Simulation summary

With HSE06 (relaxed in HSE06), we obtain for an interstitially incorporated N2 molecule in amorphous InGaZnO4 prepared by melt quenching at 3 K/ps (EF at the conduction band minimum, N2 gas reservoir, average for sites adjoining voids) (remark: a learned potential made the glass; not checked against measurements; without dispersion) an energy required to form the defect in charge state 0 of 1.38 eV.
With RPBE-D3//r²SCAN+rVV10, we obtain for 1,3-butadiene adsorbed on α-cristobalite SiO2(101) with 4.9 single silanols per nm² (molecularly adsorbed at 0.61 per nm²) (remark: the same calculation in r2SCAN+rVV10 missed its lab check) an Ead (negative values indicate attraction to the surface) of -0.45 eV.